Calculated properties

Crystal  System  Functional  Remark  Thermochemical threshold E$_{th}$(0 K) [eV]
gas-phase ion-pair formation e⁻ + SiMe(OEt) → SiMe⁺ + OEt⁻ + e⁻  -  CCSD(T)//ωB97X-D3(BJ)  not checked against measurements  10.11
gas-phase dissociative ionization e⁻ + AlH(OMe)2 → Al(OMe)2 + H⁺ + 2 e⁻  -  B2GP-PLYP-D3(BJ)//ωB97X-D3(BJ)  not checked against measurements  17.16
electron-impact ion-pair formation from gas-phase CCl$_2$ giving CCl⁺ and Cl⁻  -  ωB97M-V//ωB97X-D3(BJ)  not checked against measurements  8.56
gas-phase dissociative electron attachment e⁻ + CrMe → Cr + CH3⁻  -  PBE0-D3(BJ)//ωB97X-D3(BJ)  not checked against measurements  1.94
the gas-phase dissociative electron attachment e⁻ + Ta(OEt)5 → Ta(OEt)4 + OEt⁻  -  PBE0-D3(BJ)//ωB97X-D3(BJ)  not checked against measurements  2.81
electron-impact ion-pair formation from gas-phase AsHBr$_2$ giving AsHBr⁺ and Br⁻  -  ωB97M-V//ωB97X-D3(BJ)  not checked against measurements  8.00
ReH$_3$⁻ formation by electron attachment to gas-phase ReH$_4$ with loss of a neutral hydrogen atom  -  r²SCAN-D4//ωB97X-D3(BJ)  not checked against measurements  1.72
the gas-phase dissociative electron attachment e⁻ + CoH2Cl → CoH2⁻ + Cl  -  ωB97M-V//ωB97X-D3(BJ)  not checked against measurements; unsure, as CCSD(T) disagrees; a ground state's spin is unsure; a species has a lower, rearranged form  0.81
gas-phase dissociative ionization e⁻ + Rh(dmae)2 → Rh(dmae) + dmae⁺ (rearranged) + 2 e⁻  dmae: 2-dimethylaminoethoxo  ωB97M-V//ωB97X-D3(BJ)  not checked against measurements; a ground state's spin is unsure; spin-contaminated  9.64
BCl⁻ formation by electron attachment to gas-phase BClBr with loss of a neutral bromine atom  -  PBE0-D3(BJ)//ωB97X-D3(BJ)  not checked against measurements  2.90
the gas-phase dissociative electron attachment e⁻ + Ti(vinyl)(OMe)3 → Ti(OMe)3 + C2H3⁻  -  r²SCAN-D4//ωB97X-D3(BJ)  not checked against measurements  2.31
gas-phase ion-pair formation e⁻ + SiCl3(OtBu) → SiCl3⁻ + OtBu⁺ (rearranged) + e⁻  -  B2GP-PLYP-D3(BJ)//ωB97X-D3(BJ)  not checked against measurements  8.10
gas-phase ion-pair formation e⁻ + AlMe(NMe2) → Al(NMe2)⁺ + CH3⁻ + e⁻  -  CCSD(T)//ωB97X-D3(BJ)  not checked against measurements  9.49
ion-pair production in the gas phase (e + Mo(C6H6)(CO)3 → C6H6⁺ + Mo(CO)3⁻ + e)  -  B2GP-PLYP-D3(BJ)//ωB97X-D3(BJ)  not checked against measurements  10.67
gas-phase dissociative electron attachment e⁻ + Si(OH)3(OMe) → Si(OH)2(OMe)⁻ + OH  -  ωB97M-V//ωB97X-D3(BJ)  not checked against measurements  4.44
the gas-phase dissociative electron attachment e⁻ + SO2F → SO2 + F⁻  -  r²SCAN-D4//ωB97X-D3(BJ)  not checked against measurements  -1.12